Calculations on the rubidium dysprosium zirconium sulfide Rb3Dy3ZrS8 in No. 166 with r²SCAN+rVV10 yield an electron density-of-states effective mass of 0.73 mₑ, a Nc at 300 K of 1.6e+19 per cm³, an energy separation to the next conduction band of 0.18 eV, an effective mass of a hole (m*h) of 0.86 mₑ, an effective hole mass for density of states calculations of 2.0 mₑ and a valence-band effective DOS at 300 K of 7.2e+19 per cm³.

Calculations on the strontium tantalum oxide Sr2Ta2O7 in No. 227 with r2SCAN meta-GGA yield an electron density-of-states effective mass of 1.3 mₑ, a Nc at 300 K of 3.8e+19 per cm³, an energy separation to the next conduction band of 0.00 eV, an effective mass of a hole (m*h) of 2.0 mₑ, an effective hole mass for density of states calculations of 3.9 mₑ and a valence-band effective DOS at 300 K of 2e+20 per cm³.

With r2SCAN meta-GGA, we obtain for the calcium tin tungsten oxide CaSnWO6 in No. 163 an electron density-of-states effective mass of 1.8 mₑ, a Nc at 300 K of 6.3e+19 per cm³, an energy separation to the next conduction band of 0.00 eV, an effective mass of a hole (m*h) of 4.8 mₑ, an effective hole mass for density of states calculations of 10 mₑ and a valence-band effective DOS at 300 K of 7.9e+20 per cm³.

Calculations on the rubidium potassium aluminum bromide RbKAl2Br8 in No. 148 with r²SCAN+rVV10 yield an electron density-of-states effective mass of 0.37 mₑ, a Nc at 300 K of 5.7e+18 per cm³, an energy separation to the next conduction band of 1.12 eV, an effective mass of a hole (m*h) of 8.8 mₑ, an effective hole mass for density of states calculations of 15 mₑ and a valence-band effective DOS at 300 K of 1.5e+21 per cm³.